First-principles data

the gas-phase ion-pair formation e⁻ + WBr4 → WBr3⁺ + Br⁻ + e⁻ | r²SCAN-D4//ωB97X-D3(BJ) (remark: not checked against measurements; a ground state's spin is unsure) | thermochemical threshold at 0 K: 7.96 eV
the gas-phase dissociative ionization e⁻ + GaH3(OH2) → GaH3⁺ (as loosely held pieces) + H2O + 2 e⁻ | r²SCAN-D4//ωB97X-D3(BJ) (remark: not checked against measurements) | thermochemical threshold at 0 K: 10.67 eV
reaction SiF4(thf)(g) + e⁻ → SiF3(thf)⁻(g, loosely bound fragments) + F(g), thf: tetrahydrofuran | PBE0-D3(BJ)//ωB97X-D3(BJ) (remark: not checked against measurements) | thermochemical threshold at 0 K: 4.32 eV
the gas-phase dissociative electron attachment e⁻ + InH(NH2)2 → InH(NH2)⁻ + NH2 | r²SCAN-D4//ωB97X-D3(BJ) (remark: not checked against measurements; a structure keeps a stray imaginary mode) | thermochemical threshold at 0 K: 1.48 eV